Calculated properties

- Ga5P2As2Sb in C2, No. 5, (100) slab, d_slab = 13.4 Å: HISS CBM depth below vacuum 3.58 eV
- L12 Ni3Sn, nickel-site iridium (Ir_Ni), 1/24 substitution: HSE06 (remark: doubtful: it includes the strain energy of another functional's geometry) energy of substitution 0.27 eV
- InAlBP3 in Pmn21, (100) surface, 11.1 Å film: HSE06 theoretical minimum direct energy gap 1.828 eV
- Cd2Hg2ZnS5 in Cm, No. 8: optB88-vdW hole eff. mass (directional harmonic avg.) 0.162 m_0
- CdGaSbSe in R3m, (11-20) surface, 19.4 Å film: r²SCAN specific surface energy 0.43 J/m²
- Ni8ZnHg5Ge2 in Amm2, No. 38: GGA-PBEsol optical reflectivity at a wavelength of 589 nm 47.62 %, index of refraction at 589 nm 2.492, k at 589 nm 2.614, index of refraction at 193 nm 1.194, k at 193 nm 2.259
- Fe2Pt2Ni3 in C2/m, (100) surface, 8.1 Å film: r²SCAN electron work function 4.58 eV
- InGaAl2B2Sb6 in P1, No. 1: BEEF-vdW (remark: doubtful: it includes the strain energy of another functional's geometry) mixing enthalpy with respect to Cm GaAlBSb3 and Cm InAlBSb3 1.819 meV per atom
- HfAgZn, (10-10) film, about 13 Å thick (on the ordered crystal's own axes), with Au for the outermost Ag: optB88-vdW electron work function 4.48 eV
- YHOS in P2_1/m, No. 11: GGA-PBEsol cell volume per atom 15.0 A^3/atom
- USAs in P4/nmm, neutral As interstitial, 24-atom cell, from the pure elements: GGA-PBEsol E_f 3.35 eV
- ordered InTe0.25S0.75 in Pm, No. 6, neutral sulfur vacancy (V_S) (site 2 of 3), 32-atom simulation cell, with respect to the elemental phases: TM (remark: doubtful: it includes the strain energy of another functional's geometry) E_f 2.62 eV
- YNi3 in C2/m, No. 12, yttrium-site lutetium (Lu_Y) (16-fold site), 1/9 substitution: GGA-PBEsol energy of substitution -0.21 eV
- MgZn3S4 in P3m1, neutral Zn vacancy (site 5 of 6), 48-atom cell, from the pure elements: HSE06 (remark: doubtful: it includes the strain energy of another functional's geometry) E_f 5.42 eV
- CaPtCuGa2 in P4/nmm, (100) surface, 8.5 Å film: GGA-PBEsol (remark: doubtful: the cells may differ in a second way, such as a distortion that only some of them made, so their differences needn't come from the stated change) mean density of states in a window of roughly ±0.2 eV centred on EF 0.478 states/eV per atom
- Ti2VSi2Ge in Cmmm, No. 65, (010) slab, d_slab = 12.8 Å: GGA-PBEsol mean density of states in a window of roughly ±0.2 eV centred on EF 0.651 states/eV per atom
- Ag2Zn2TeO6 in C2/m, No. 12, zinc-site cadmium (Cd_Zn), 1/8 substitution: HSE06 theoretical widest gap in the density of states around EF 2.077 eV, theoretical energy gap between occupied and unoccupied states 2.077 eV
- LiScAuAl in F-43m, No. 216, (110) slab, d_slab = 4.5 Å: HSE06 CBM depth below vacuum 3.01 eV
- LaB3O6 in C2/c, Al substituting for B (3-fold site), 1 in 12: HSE06 energy of substitution -0.76 eV
- Al5PAsSb3 in Imm2, (100) surface, 8.4 Å film: r²SCAN CBM depth below vacuum 4.11 eV
- Ba4PtP in C2/c, No. 15: r²SCAN mean density of states in a window of roughly ±0.4 eV centred on EF 0.780 states/eV per atom
- CrRu5Si4 in P4/mmm, No. 123: PBEsol+DMFT (remark: not the ground state) long-time d-shell moment in the paramagnet (maximum over sites) 1.931 μ_B, maximum short-time (τ = 0) d-shell moment 2.743 μ_B
- ScGaAl2O6 in P-3m1, No. 164, (10-10) slab, d_slab = 8.2 Å: HSE06 theoretical band gap Eg 4.07 eV
- Ge6Sn3SiC6 in Pm, No. 6: r²SCAN mass density 5.925 g/cm3, average nearest-neighbor distance ⟨dNN⟩ 2.072 Å, lattice parameter a 6.060 Å, b-axis lattice constant 7.119 Å, cell length c 6.135 Å, conventional unit cell angle β 109.1 °
- MoPt3Cu2 in P4/mmm, No. 123, (101) slab, d_slab = 10.7 Å: GGA-PBEsol electron work function 5.15 eV
- La2CuGa4Al3 in C222, No. 21, aluminum-site indium (In_Al) (5-fold site), 1/9 substitution: PET-OMat-S (machine-learned potential) energy of substitution 0.42 eV
- InSbS in C2/m, No. 12, 2D sheet, 4 ML: mTASK conduction-band effective mass 0.31 m_0
- HfTiCu3 in P4/nmm, No. 129, (100) slab, d_slab = 7.9 Å: MACE-MPA-0 (machine-learned potential) specific surface energy 1.86 J/m²
- K2Sn4Se5S3 in P1, No. 1: GGA-PBEsol theoretical band gap Eg 1.30 eV
- Cs5KS6 in Amm2: GGA-PBEsol mixing enthalpy with respect to P-62m KS and P-62m CsS 1.51 meV per atom
- Fe5Al4Si in P4/mmm, No. 123, neutral silicon antisite on the aluminum site (Si_Al) (8-fold site), 40-atom supercell: PBEsol+DMFT long-time d-shell moment in the paramagnet (maximum over sites) 0.557 μ_B, maximum short-time (τ = 0) d-shell moment 1.711 μ_B
- β-MoGe2 in I4/mmm, Au substituting for Mo, 1 in 16: r²SCAN mean density of states in a window of roughly ±0.4 eV centred on EF 0.210 states/eV per atom